Simulation summary

Formula & Space group & Case & Functional & Calculated band gap [eV] \\
\hline
In3Na3SeS5 & P31m & at 1 gigapascals & HSE06 hybrid DFT & 2.84 \\
GaCl & Cmcm & +0.8% uniaxial strain along [001] & B1WC & 0.97 \\
Al2Te2ClI & P1 & - & GW (G₀W₀@PBEsol) & 3.08 \\
Rh3Nb2Mg & P4/mmm & - & DFT-LDA & 0.00 \\
Ca2SrSi & P4/mmm & - & HSE12s & 0.00 \\
GaInSc2N4 & Cmmm & - & WC & 0.48 \\
potassium plumbate & Cmc21 & - & TPSSh & 2.44 \\
Ti3NbC2N2 & I4/mmm & - & r2SCAN meta-GGA & 0.00 \\